Computed values

* quartz (SiO2) in P3221, Tc_Si defect, charge +2, spin 1/2, about C2 symmetry, nucleus: O with 2 Si at 1.58 to 1.62 Å, 3.91 Å from the atom with the most spin, mean of 2 alike: r2SCAN on HSE06 geometries (remark: in a test radical the isotropic part was over 25% off the all-electron value) isotropic ¹⁷O HFCC -0.56 MHz, A_dip(¹⁷O) (A∥ = A_iso + 2A_dip) -0.54 MHz
* gaseous Pt(OAc), name: (acetato)platinum: ωB97M-V//ωB97X-D3(BJ) energy of the rearranged anion minimum relative to the vertically formed anion -0.55 eV
* SiH3SiH2(ads) on Ru(10-11): rev-vdW-DF2 (remark: this method missed its lab check; some starts fell apart, so it may be short-lived) formation energy relative to SiH4(g) and H2(g) -2.73 eV
* AlMe2Cl adsorbed on GaN(0001), with H on three in four of the top Ga atoms, 0.95 intact molecules per nm²: HSE06-D3//r2SCAN+rVV10 (remark: not checked against measurements; the slab has an unscreened polarization field; a bond of the surface opens) ΔE_ads relative to ½ [Al(CH3)2Cl]2(g) -1.37 eV
* the reaction RuH(PF3)* → RuH* + PF3* on Al-terminated RuAl(100): harmonic transition-state theory on RPBE//rev-vdW-DF2 (remark: an adsorbate has partly split) base-10 logarithm of the per-site reverse rate constant in s⁻¹ at 300 °C and unit coverages 1.1
* Cu in Fm-3m, twin lamella three spacings thick on (111), both faces together: LDA on r2SCAN geometries (remark: not checked against measurements) planar fault energy 47.0 mJ/m²
* interstitial O in a stack of monoclinic HfO2(010) between W(110) electrodes with 5.6 more O per nm², separation of 1.5 Å from the electrode's top atomic plane facing interface 1, areal concentration 9.4×10¹³ cm⁻²: LAK (remark: one site in one model; only its sign was checked against measurements) shift in electron barrier height (positive if the EWF increases) 0.03 eV
* amorphous HfO2 surface bearing 6.7 OH groups per nm², reaction [CH3O3S]* + HfCl4 → Cl* + [CH3O3S]HfCl3* at a full inhibitor layer of methanesulfonic acid (bound by MeSO3H + OH* → CH3SO3* + H2O; 4.2 per nm²), less one molecule per cell,, at a gas pressure of 10 Pa, in a 1.19 nm² simulation cell: transition-state theory on optB88-vdW//r2SCAN+rVV10 (remark: not checked against measurements; one patch of a glass that a learned potential made; other bonds change too; the product can fall back, so it assumes a further step that takes 1 s; the reference layer relaxed to a lower form; with estimated vibrations) log₁₀ of the net reaction rate per surface site (s⁻¹) at 150 °C, side reactions ignored -5.6, log₁₀ of the net reaction rate per surface site (s⁻¹) at 250 °C, side reactions ignored -6.5, log₁₀ of the net reaction rate per surface site (s⁻¹) at 350 °C, side reactions ignored -7.6
* decomposition of adsorbed Ti(CH2)(CH3) to adsorbed Ti(CH3) and adsorbed CH2 on N/Ti-terminated TiN(100): RPBE//rev-vdW-DF2 activation barrier relative to the adsorbed reactant 2.21 eV
* gaseous HfCl4(py)⁺, doublet, cation of: tetrachloro(pyridine)hafnium: ωB97X-D3(BJ) Hirshfeld partial charge on hafnium 0.67 e, algebraically smallest Hirshfeld charge of an individual chlorine atom -0.10 e, Hirshfeld charge of the most positive chlorine atom 0.06 e, Hirshfeld charge on the pyridine ligand 0.46 e, Hirshfeld spin population ρ_spin(Hf) 0.01, lowest Hirshfeld atomic spin density among the Cl atoms 0.00
* As-site-doped InAs (F-43m) with 2.8×10²⁰ Ge atoms per cm³ (1.56% of that sublattice), neutral dopant in a periodic supercell, lattice parameters fixed at undoped r2SCAN+rVV10 values, -43m site symmetry: r2SCAN (remark: not checked against measurements) ⟨dNN⟩ around Ge 2.584 Å, off-centre displacement of germanium 0.00 Å, average distance from the original host atom to its nearest neighbors before substitution 2.634 Å
* anatase polymorph of TiO2 with 2 Sc and 1 W incorporated substitutionally at Ti sites for every 8 formula units, stress-free P1 structure, lowest-energy arrangement identified, parent anatase axes, a ≤ b: PBEsol (remark: not checked against measurements) lattice parameter along the a axis 3.819 Å, b-axis length 3.826 Å, unit-cell dimension c 9.796 Å, volume per f.u. 35.79 Å³, largest cell-angle deviation Δθ_max from 90° 0.2 deg
* gas-phase dissociation TeCl(OiPr)⁺ → TeCl + OiPr⁺ (rearranged): ωB97M-V//ωB97X-D3(BJ) (remark: not checked against measurements; the ion is at best metastable) dissociation energy at 0 K -0.33 eV
* gas-phase reaction CH2ICHO → CH2CO + HI: ωB97M-V (remark: this method missed its lab check on main-group barriers; spin-contaminated) enthalpy barrier at 298 K for one step 224.6 kJ mol⁻¹, activation entropy ΔS‡ at 298 K, 1 bar, one step 12 J/(mol K)
* thermal ALD of Ni2Si on Ni-terminated δ-Ni2Si(100) (axes b < a < c) from NiCp(NO), then SiHCl3, then H2, doses: 10 Pa for 2 s then 100 Pa for 10 s then 100 Pa for 10 s, with 5 s purges: a mean-field microkinetic model on RPBE//rev-vdW-DF2 (worse than guessing on published processes) (remark: this model missed its lab check; the precursor already loosens a ligand as it lands; the model has no sink for the precursor's carbon, so any that stays limits growth; no sign that the precursor is stable; some by-products' volatility is assumed; a dose's limit may be the assumed depth at some temperatures; near this end, etching may be this functional's error) ALD window upper limit (scan range 50–400 °C) 300 °C
* V_O near the a-SiO2/a-InGaZnO4 interface, 0.8 Å into the amorphous InGaZnO4 from interface 1, total charge +2, reaction: among the atoms of H in the O vacancy + H on a nearby anion, a step that breaks In-O, Zn-O, Zn-O, O-H and Si-H and forms Ga-O, In-O, Zn-O, O-H and Si-H: r2SCAN (remark: one path at one site in one model; a more direct path may be much lower; more than one step, with one saddle converged; the reactants have a lower arrangement; not checked against measurements) forward energy barrier 0.24 eV
* gas-phase dissociative ionization e⁻ + IrCp(C2H4)(CO) → Ir(C2H4)(CO) + Cp⁺ + 2 e⁻: B2GP-PLYP-D3(BJ)//ωB97X-D3(BJ) (remark: not checked against measurements) 0 K thermochemical limit for the reaction 12.61 eV
* a-InGaZnO4, Ga atom (with a share of the trapped electrons; neighbours O at 1.89, 1.90 and 1.99 Å; nearest metal Zn at 2.58 Å; 1.32 Å from the defect) at an O vacancy (charge 0; the missing O was bonded to 2 Ga and 1 Zn; nearest metals Ga at 1.3 Å, Zn at 1.9 Å, Ga at 2.5 Å, Ga at 3.1 Å and Zn at 3.4 Å): HSE06 ΔSCF on r2SCAN geometries (remark: not checked against measurements; a learned potential made the glass) Ga 2p core-level binding energy shift relative to the Ga average in the defect-free film -0.97 eV
* clean Ru(0001) vs. amorphous HfO2 with 6.7 OH/nm², initial uptake of tetrakis(tert-butoxo)hafnium after the inhibitor 3-hexyne (100 Pa; a full layer wherever it stays), precursor gas at 10 Pa: transition-state theory on r2SCAN+rVV10 (no better than guessing on published processes) (remark: this method missed its lab check on sticking probabilities; first steps on ideal surfaces, not a film's selectivity; one patch of a glass that a learned potential made; this approach missed its lab check on selectivity; uptake on Ru(0001) is rough) log10 of the uptake rate ratio of Ru(0001) to HfO2 at 150 °C -24.3, log10 of the uptake rate ratio of Ru(0001) to HfO2 at 250 °C -21.5, log10 of the uptake rate ratio of Ru(0001) to HfO2 at 350 °C -19.6
* aqueous TaO(OH)2-OTaO(OH)2 + HF2⁻ reaction (Ta–O cleavage, Ta2O5 cluster model), 3 extra explicit H2O, [etchant] = 1 M, incoming ligand coordinates to the metal first: B3LYP-D4/C-PCM (remark: this method missed its lab check; rough, as its top isn't a saddle; the metal has fewer neighbors than in many solids, so may react far more easily than its film; the metal may hold too few waters; ωB97M-V's barriers on metals are below measured ones; forms with a further bridge, which can be much lower, were left out) G(top) − G(bottom) at 25 °C for the two points that set the ωB97M-V barrier 67.9 kJ mol⁻¹
* process e⁻ + GeCl2(OH) → GeCl2⁻ + OH (DEA, gas phase): r2SCAN-D4//ωB97X-D3(BJ) (remark: not checked against measurements) 0 K thermochemical limit for the reaction 0.78 eV
* pair of neutral Cs and Tl atoms in vacuum, lowest electronic state found, unrestricted calculation: scalar-relativistic r2SCAN 2M_S at R = 2.8 Å 2, 2M_S at R = 3 Å 2
* the gas-phase reaction Zn(tBu)Cl → ZnCl + tBu: r2SCAN-D4//PBE0-D3(BJ) (remark: the same calculation in ωB97M-V missed its lab check) BDE at 298 K 232.6 kJ mol⁻¹
* the reaction CH2NCH2* → CH2NCH* + H* on Ir(111): rev-vdW-DF2 (remark: this method missed its lab check) activation barrier relative to the adsorbed reactant 0.48 eV